First-principles data

Calculations on In8Cu16PbB7Se31Cl [P1, triclinic] with r2SCANh yield a mass per unit volume of 5.75 g/cm^3 and an energy above the convex hull of competing phases of 50 meV atom⁻¹.

Calculations on an Al8Fe4MnCr3Si8(100) slab [Cmm2, orthorhombic] with r²SCAN yield a specific surface energy of 1.68 J/m2.

With r²SCAN, we obtain for Rh3ErSi2 [Imma, orthorhombic] a rigidity modulus of 103 GPa and a modulus of elasticity of 262 GPa.

With r²SCAN, we obtain for Sn14In4Fe14Mn4Sc3 [Amm2, orthorhombic] a bulk modulus B of 100 GPa.

Calculations on the (0001) surface of Ti3Si2N6 [R-3m] with r²SCAN yield a work function φ of 5.11 eV.

Calculations on HgBiO2Cl [P2_1/m, monoclinic] with r2SCAN+rVV10 yield a formation enthalpy of -1.05 eV atom⁻¹.

With HSE, we obtain for Ga2KRbO4 [I-4, tetragonal] a calculated direct gap E_g^dir of 4.84 eV, a bandgap calculated with spin–orbit coupling (SOC) of 4.81 eV, a mass per unit volume of 4.29 g/cm^3 and an energy above the convex hull of competing phases of 6 meV atom⁻¹.

With r²SCAN, we obtain for ScBO [P-3m1, trigonal] a formation enthalpy of -2.13 eV atom⁻¹.

With r²SCAN, we obtain for Sc3LiS4 [R-3m, rhombohedral] a mean atomic volume of 17.8 Å³/atom.

In the lab, LiBO2 (P21/c) shows a density of 2.18 g/cm³. Calculations on gamma-lithium metaborate with r²SCAN yield a mass per unit volume of 2.90 g/cm^3, an energy above the convex hull of competing phases of -25 meV atom⁻¹ and a crystal binding energy relative to isolated atoms of 5.92 eV atom⁻¹.

Calculations on Ga16As15N [I-43m, cubic] with r²SCAN yield a mean atomic volume of 21.8 Å³/atom.

Calculations on BiCe7O16 [Fm-3m, cubic] with r²SCAN yield a mass per unit volume of 7.45 g/cm^3, an energy above the convex hull of competing phases of 41 meV atom⁻¹, a crystal binding energy relative to isolated atoms of 6.50 eV atom⁻¹ and a density of states at the Fermi level of 0.32 per eV per atom.